DFT results

At the ωB97M-V//ωB97X-D3(BJ) level, gaseous MoMe5⁻ (triplet, anion of: pentamethylmolybdenum) (remark: the singlet is spin-contaminated, so the true gap is probably about twice this) shows a singlet–triplet electronic energy gap (ES − ET) of 0.42 eV.
According to ωB97M-V//ωB97X-D3(BJ), gaseous MoO(NH2)⁺ (triplet, cation of: amidooxomolybdenum) (remark: the singlet is spin-contaminated, so the true gap is probably about twice this) has a singlet–triplet electronic energy gap (ES − ET) of 0.26 eV.
At the r2SCAN-D4//ωB97X-D3(BJ) level, gaseous IrF(NH2)⁻ (triplet, anion of: amidofluoroiridium) (remark: the singlet is spin-contaminated, so the true gap may differ much) shows a singlet–triplet electronic energy gap (ES − ET) of 0.18 eV.
According to B2GP-PLYP-D3(BJ)//ωB97X-D3(BJ), gaseous Ta(OMe)2⁺ (triplet, cation of: dimethoxotantalum) (remark: the singlet is spin-contaminated, so the true gap may differ much; a ground state's spin is unsure) has a singlet–triplet electronic energy gap (ES − ET) of 0.01 eV.
At the B2GP-PLYP-D3(BJ)//ωB97X-D3(BJ) level, gaseous MoCl2Br⁺ (triplet, cation of: bromodichloromolybdenum) (remark: the singlet is spin-contaminated, so the true gap is probably about twice this) shows a singlet–triplet electronic energy gap (ES − ET) of 0.25 eV.
At the PBE0-D3(BJ)//ωB97X-D3(BJ) level, gaseous IrF3(NH2)⁻ (triplet, anion of: amidotrifluoroiridium) (remark: the singlet is spin-contaminated, so the true gap may differ much) shows a singlet–triplet electronic energy gap (ES − ET) of 0.25 eV.
At the B2GP-PLYP-D3(BJ)//ωB97X-D3(BJ) level, gaseous RhClBr⁺ (triplet, cation of: bromochlororhodium) (remark: the singlet is spin-contaminated, so the true gap is probably about twice this; a ground state's spin is unsure; spin-contaminated) shows a singlet–triplet electronic energy gap (ES − ET) of 0.27 eV.
At the ωB97M-V//ωB97X-D3(BJ) level, gaseous TiClBr (name: bromochlorotitanium) (remark: the singlet is spin-contaminated, so the true gap is probably about twice this) shows a singlet–triplet electronic energy gap (ES − ET) of 0.36 eV.
At the ωB97M-V//ωB97X-D3(BJ) level, gaseous MoO2H⁻ (triplet, anion of: hydridodioxomolybdenum) (remark: the singlet is spin-contaminated, so the true gap is probably about twice this) shows a singlet–triplet electronic energy gap (ES − ET) of 0.23 eV.
According to r2SCAN-D4//ωB97X-D3(BJ), gaseous MoOS (name: oxosulfidomolybdenum) (remark: the singlet is spin-contaminated, so the true gap is probably about twice this) has a singlet–triplet electronic energy gap (ES − ET) of 0.20 eV.
At the r2SCAN-D4//ωB97X-D3(BJ) level, gaseous Ta(OH)2⁺ (triplet, cation of: dihydroxotantalum) (remark: the singlet is spin-contaminated, so the true gap may differ much; a ground state's spin is unsure) shows a singlet–triplet electronic energy gap (ES − ET) of 0.09 eV.
According to r2SCAN-D4//ωB97X-D3(BJ), gaseous W(CO)2(NH3) (name: amminedicarbonyltungsten) has a singlet–triplet electronic energy gap (ES − ET) of 0.25 eV.
At the r2SCAN-D4//ωB97X-D3(BJ) level, gaseous P(OEt) (name: ethoxophosphorus) (remark: the singlet is spin-contaminated, so the true gap is probably about twice this) shows a singlet–triplet electronic energy gap (ES − ET) of 0.25 eV.
According to B2GP-PLYP-D3(BJ)//ωB97X-D3(BJ), gaseous Mo(NtBu)Me⁻ (triplet, anion of: (tert-butylimido)(methyl)molybdenum) (remark: the singlet is spin-contaminated, so the true gap is probably about twice this; spin-contaminated) has a singlet–triplet electronic energy gap (ES − ET) of 0.19 eV.
According to r2SCAN-D4//ωB97X-D3(BJ), gaseous Ge(NMe2)⁻ (triplet, anion of: (dimethylamido)germanium) (remark: the singlet is spin-contaminated, so the true gap may differ much; a ground state's spin is unsure) has a singlet–triplet electronic energy gap (ES − ET) of 0.16 eV.
According to B2GP-PLYP-D3(BJ)//ωB97X-D3(BJ), gaseous Mo(MeCp)2 (name: bis(methylcyclopentadienyl)molybdenum) (remark: the singlet is spin-contaminated, so the true gap is probably about twice this) has a singlet–triplet electronic energy gap (ES − ET) of 0.26 eV.
At the ωB97M-V//ωB97X-D3(BJ) level, gaseous Ir(EtCp)(CO) (name: carbonyl(ethylcyclopentadienyl)iridium) (remark: the singlet is spin-contaminated, so the true gap may differ much; a ground state's spin is unsure) shows a singlet–triplet electronic energy gap (ES − ET) of 0.07 eV.
According to ωB97M-V//ωB97X-D3(BJ), gaseous WCl5(OH2)⁻ (triplet, anion of: aquapentachlorotungsten) (remark: the singlet is spin-contaminated, so the true gap is probably about twice this) has a singlet–triplet electronic energy gap (ES − ET) of 0.33 eV.
At the B2GP-PLYP-D3(BJ)//ωB97X-D3(BJ) level, gaseous ZrBr3⁻ (triplet, anion of: zirconium tribromide) (remark: the singlet is spin-contaminated, so the true gap may differ much; a ground state's spin is unsure) shows a singlet–triplet electronic energy gap (ES − ET) of 0.03 eV.
According to ωB97M-V//ωB97X-D3(BJ), gaseous IrCl (name: iridium monochloride) (remark: the singlet is spin-contaminated, so the true gap is probably about twice this) has a singlet–triplet electronic energy gap (ES − ET) of 0.36 eV.
According to B2GP-PLYP-D3(BJ)//ωB97X-D3(BJ), gaseous OsO2 (name: osmium dioxide) (remark: the singlet is spin-contaminated, so the true gap is probably about twice this) has a singlet–triplet electronic energy gap (ES − ET) of 0.27 eV.
At the PBE0-D3(BJ)//ωB97X-D3(BJ) level, gaseous Nb(NtBu)(NEt2) (name: (tert-butylimido)(diethylamido)niobium) (remark: the singlet is spin-contaminated, so the true gap may differ much; a ground state's spin is unsure) shows a singlet–triplet electronic energy gap (ES − ET) of 0.16 eV.
At the r2SCAN-D4//ωB97X-D3(BJ) level, gaseous Rh(EtCp)2⁻ (triplet, anion of: bis(ethylcyclopentadienyl)rhodium) (remark: a ground state's spin is unsure) shows a singlet–triplet electronic energy gap (ES − ET) of 0.02 eV.
At the ωB97M-V//ωB97X-D3(BJ) level, gaseous Te(SH)⁺ (triplet, cation of: (sulfanyl)tellurium) (remark: the singlet is spin-contaminated, so the true gap may differ much; a ground state's spin is unsure) shows a singlet–triplet electronic energy gap (ES − ET) of 0.11 eV.
According to PBE0-D3(BJ)//ωB97X-D3(BJ), gaseous RuHCl2⁺ (triplet, cation of: dichlorohydridoruthenium) (remark: the singlet is spin-contaminated, so the true gap is probably about twice this) has a singlet–triplet electronic energy gap (ES − ET) of 0.28 eV.
According to ωB97M-V//ωB97X-D3(BJ), gaseous TiMeF (name: fluoro(methyl)titanium) (remark: the singlet is spin-contaminated, so the true gap is probably about twice this) has a singlet–triplet electronic energy gap (ES − ET) of 0.34 eV.
According to B2GP-PLYP-D3(BJ)//ωB97X-D3(BJ), gaseous Rh(CNMe)⁺ (triplet, cation of: (methyl isocyanide)rhodium) (remark: the singlet is spin-contaminated, so the true gap is probably about twice this) has a singlet–triplet electronic energy gap (ES − ET) of 0.30 eV.
According to PBE0-D3(BJ)//ωB97X-D3(BJ), gaseous Mg(NMe2)⁺ (triplet, cation of: (dimethylamido)magnesium) (remark: a ground state's spin is unsure) has a singlet–triplet electronic energy gap (ES − ET) of 0.24 eV.
At the ωB97M-V//ωB97X-D3(BJ) level, gaseous WFCl2⁺ (triplet, cation of: dichlorofluorotungsten) (remark: the singlet is spin-contaminated, so the true gap may differ much; a ground state's spin is unsure) shows a singlet–triplet electronic energy gap (ES − ET) of 0.02 eV.
At the B2GP-PLYP-D3(BJ)//ωB97X-D3(BJ) level, gaseous ScI (name: scandium monoiodide) (remark: the singlet is spin-contaminated, so the true gap may differ much; a ground state's spin is unsure) shows a singlet–triplet electronic energy gap (ES − ET) of 0.05 eV.
At the r2SCAN-D4//ωB97X-D3(BJ) level, gaseous VCp2⁺ (triplet, cation of: bis(cyclopentadienyl)vanadium) (remark: the singlet is spin-contaminated, so the true gap is probably about twice this) shows a singlet–triplet electronic energy gap (ES − ET) of 0.28 eV.
At the B2GP-PLYP-D3(BJ)//ωB97X-D3(BJ) level, gaseous TiCpH2⁻ (triplet, anion of: (cyclopentadienyl)dihydridotitanium) (remark: the singlet is spin-contaminated, so the true gap is probably about twice this) shows a singlet–triplet electronic energy gap (ES − ET) of 0.29 eV.